Compound & Space group & Case & Theory & Result \\
\hline
cubic RuZrCaPbO₆ & F4̄3m & - & DFT-PBEsol & density of states within about 0.2 eV of the Fermi level 0.280 states/eV per atom; spin polarisation near the Fermi level -75.26 %; largest spin moment on one atom 1.395 μB \\
Nb₂PdTe₆ & - & two-dimensional (2D) nanosheet & DFT (LDA) & density of states within about 0.2 eV of the Fermi level 0.302 states/eV per atom \\